DFT results

Within SevenNet-l3i5 (machine-learned potential), the (100) facet of trirutile cobalt antimonate (9.3-Å-thick slab) is found to have a surface energy of 1.0 J/m².

The (0001) facet of Ag (elemental silver) (R3̄m) (21.8-Å-thick slab) was studied in EAM (force field), where its surface energy equals 0.9 J/m². In experiments on Ag (Fm-3m), the mean surface energy is 1.12 J/m² (polycrystal).

The (11-20) surface of HfMoN2 (P-6m2) (7.4 Å film) was studied in DFT-PBE, where its surface energy equals 2.1 J/m².

The (112̄0) facet of C2 P1 Ta1 (R3m) (6.1-Å-thick slab) was studied in PET-OMAD-S (machine-learned potential) (remark: doubtful: the cells may differ in a second way, such as a distortion that only some of them made, so their differences needn't come from the stated change), where its surface energy equals 1.9 J/m².